Computed values

| compound | symmetry | method | remark | excess enthalpy over a mechanical mixture of Amm2 Pt5Ni and Amm2 Pt5Pd [meV/atom] |
|---|---|---|---|---|
| Pt10NiPd | Cm | DFT (r2SCAN) | doubtful: the cells may differ in a second way, such as a distortion that only some of them made, so their differences needn't come from the stated change | 30.48 |